At the r2SCAN+rVV10 level, a (001) slab of Pt2Mo-type VNi2 (Immm) (d_slab = 15.0 Å) (remark: doubtful: it includes the strain energy of another functional's geometry) shows a surface energy of 3.3 J/m².
According to DFT-PBEsol, a (001) slab of WMo2Ge4Si2 (C2/m) (d_slab = 6.2 Å) has a surface energy of 1.7 J/m².
According to DFT (LDA), the (111) surface of L12 Ni3Fe (Pm-3m) (4.0 Å film) (remark: doubtful: it includes the strain energy of another functional's geometry) has a surface energy of 3.0 J/m².
According to WC, a (001) slab of Ti3CN2 (Immm) (d_slab = 9.1 Å) (remark: doubtful: it includes the strain energy of another functional's geometry) has a surface energy of 3.1 J/m².
According to LDA (VWN), a (001) slab of 3C-Ag (d_slab = 6.1 Å) (remark: doubtful: it includes the strain energy of another functional's geometry) has a surface energy of 1.3 J/m². Measurements on Ag (Fm-3m) find a mean surface energy of 1.14 J/m² (crystal-vapor).
At the DFT-PBEsol level, the (110) surface of Fe2CoAl (P4/mmm) (3.8 Å film) shows a surface energy of 2.3 J/m².
According to DFT-PBEsol, a (010) slab of monoclinic LiYO2 (d_slab = 15.2 Å) has a surface energy of 1.4 J/m².
At the PBE+D3(BJ) level, a (110) slab of CaHF (F-43m) (d_slab = 9.5 Å) shows a surface energy of 0.8 J/m².
According to DFT-PBEsol, the (110) surface of TaNbC2 (P4/mmm) (6.7 Å film) has a surface energy of 1.8 J/m².
According to DFT-PBEsol, a (001) slab of PtSn4 (Ccce) (d_slab = 9.6 Å) has a surface energy of 0.8 J/m².
According to DFT (LDA), a (010) slab of SnGe2Te3 (Cm) (d_slab = 4.3 Å) (remark: doubtful: it includes the strain energy of another functional's geometry) has a surface energy of 0.4 J/m².
According to PET-MAD-S 1.6 (machine-learned potential), a (11-20) slab of ordered Hg0.5Zn0.5Se (P3m1) (d_slab = 4.1 Å) has a surface energy of 0.2 J/m².